Calculated properties

otherwise H-terminated Si(110), reaction SiH2Cl2(g) → SiHCl2* + H* (dissociative adsorption) at two top atoms that surface each other across a trough (bare Si and bare Si), 1.25 nm² surface cell
functional: r2SCAN+rVV10
remark: not checked against measurements
energy of adsorption before reaction, with negative values for bound states: -0.28 eV
E(product) − E(separated reactants): -2.33 eV

adsorbate-free Si(001)-(2×1), reaction AsH3(g) → AsH2* + H* (dissociative adsorption; AsH2 goes to the Si atom and H to the Ge atom) at the two atoms of one dimer (bare Si and bare Ge), 2.36 nm² surface cell
functional: HSE06-D3(BJ)//r2SCAN+rVV10
remark: not checked against measurements
energy of adsorption before reaction, with negative values for bound states: -1.26 eV
E(product) − E(separated reactants): -2.18 eV

hydroxylated α-cristobalite SiO2(101) with 4.9 single silanols per nm², etch step (*O)3Si(OH) + H2O(g) → (*O)2Si(OH)2 + *OH (H2O breaking the Si-O back bond), 1.63 nm² surface cell
functional: r2SCAN+rVV10
remark: not checked against measurements
energy of adsorption before the reaction step (negative if bound): -0.73 eV
energy of the product relative to the separated reactants: 0.30 eV
energy change of reaction from isolated reactants to product, best site found: -0.16 eV

bare α-Al2O3(0001), ligand transfer O* + NbF5 → O-NbF4* + F*, which hands F to a top Al atom (originally bonded to 3 O), 1.37 nm² cell
functional: ωB97M-V//r2SCAN+rVV10
remark: not checked against measurements
energy of adsorption before the reaction step (negative if bound): -4.40 eV
energy of the product relative to the separated reactants: -4.44 eV